DFT results

crystal	case	functional	remark	result
cyclo[CH(SiCl2)CHCHCHCH]/tetragonal MoSi2(110), Mo/Si termination	-	rev-vdW-DF2	-	shortest bond from adsorbate Si to surface Mo 2.50 Å; shortest bond from adsorbate Si to surface Si 2.79 Å; shortest bond from adsorbate Cl to surface Mo 2.67 Å; shortest bond from adsorbate C to surface Si 1.96 Å; shortest bond from adsorbate C to surface Mo 2.35 Å; longest Cl-Si bond length within the adsorbate 2.43 Å
SiH4 coadsorbed with acac on Mo(110) (acac preadsorbed at 2.3 nm⁻²)	1.75 nm² cell, acac: acetylacetonate	rev-vdW-DF2	an adsorbed state may be short-lived; it may split as it lands; the layer has a lower arrangement that the search missed	shortest bond from adsorbate Si to surface Mo 2.48 Å; shortest bond from adsorbate H to surface Mo 1.80 Å; longest Si-H bond length within the adsorbate 1.81 Å